| Compound | Case | Method | Remark | Infrared intensity I_⊥ (per cell, field perpendicular to the surface plane) [km/mol] |
|---|---|---|---|---|
| amorphous SiO2 surface model (OH coverage = 4.1 nm⁻²) | band of the scissor of CH2 bonded to two C (2 modes per cell) at the reacting site after the step O-H* + SiMe3(NC4H8) → O-SiMe2(NC4H8)* + CH4, lateral cell size 1.5 nm² | rev-vdW-DF2 | not checked against measurements; one small patch, and a learned potential made the glass; the product may have lower forms | 0.0 |